Calculated properties

Formula	Symmetry	System	Functional	Isotropic component of the boron-11 hyperfine interaction [MHz]	Dipolar hyperfine coupling T of ¹¹B (A∥ = a_iso + 2T) [MHz]	¹¹B quadrupolar coupling constant CQ [MHz]	net spin within the atom's Voronoi cell [electrons]
h-BN	#194	Be(B)-C(N), at the measured lattice, charge +1, spin 1/2, about Cs symmetry, nucleus: B with 2 N at 1.43 to 1.44 Å and 1 C at 1.53 Å, 2.94 Å from the atom with the most spin, mean of 2 alike	PBEsol on HSE06 geometries	4.82	-0.92	3.71	0.004